Simulation summary

Formula & Space group & Method & Result \\
\hline
intermetallic Mg3Ag6Zn & P21/m & r²SCAN & ρ_calc 7.53 g/cm^3; decomposition energy (negative if stable) 15 meV/atom; energy of cohesion 2.52 eV/atom; density of states at the Fermi level 0.27 per eV per atom \\
Na3Mg2SbS6 & C2/m & r²SCAN & ρ_calc 2.99 g/cm^3; decomposition energy (negative if stable) -14 meV/atom; energy of cohesion 3.44 eV/atom \\